| compound | space group | case | method | volume [Å³/atom] |
|---|---|---|---|---|
| RhRbCs3O4 | Cm, no. 8 | - | PET-OMat-S (machine-learned potential) | 24.9 |
| Sb3AsTe3 | R-3m | - | rev-vdW-DF2 | 30.6 |
| Al5Fe6Mn | Cmmm, no. 65 | -2% isotropic strain within the (001) plane | MACE-MPA-0 (machine-learned potential) | 11.7 |
| Bi3SbV4O16 | P2, no. 3 | -0.8% isotropic strain within the (100) plane | PET-OMat-S (machine-learned potential) | 13.7 |
| Cu3NiCo4 | R-3m, no. 166 | - | r2SCAN meta-GGA | 11.0 |
| Y2TaN3O | Immm | - | r2SCAN meta-GGA | 13.6 |
| KCuH3 | P63/mmc | - | HSE06 hybrid DFT | 13.2 |
| SnHfZrTe6 | P3m1, no. 156 | - | DFT-LDA | 28.5 |
| Ga5Al3Se7S | P3m1 | - | rev-vdW-DF2 | 24.6 |
| Cr2Mo2C3 | C2/m, no. 12 | uniaxial strain ∥ [010]: +0.75% | r2SCAN meta-GGA | 10.6 |
| Bi2CuF8 | C2/m, no. 12 | - | SevenNet-l3i5 (machine-learned potential) | 15.4 |
| Cs4BeAs2 | R-3m | - | LAK | 44.4 |